Calculated properties

formula	space group	functional	Bader volume averaged over Rh sites [Å3]	Bader volume averaged over Nb sites [Å3]	Bader volume averaged over S sites [Å3]
RhNb4S8	P63/mmc	r²SCAN	14.3	13.0	20.8